1. Sr4OCl6 (P63mc), neutral Cl vacancy (4-fold site), 44-atom cell: DFT-HSE06 mean outward shift of the defect site's first shell of neighbours -0.013 Å, largest shift of a host atom 0.064 Å
2. (112̄0)-oriented HfTiN surface (P3m1, no. 156), thickness t = 12.4 Å: r2SCAN+SOC (remark: doubtful: it includes the strain energy of another functional's geometry) surface energy 2.37 J/m2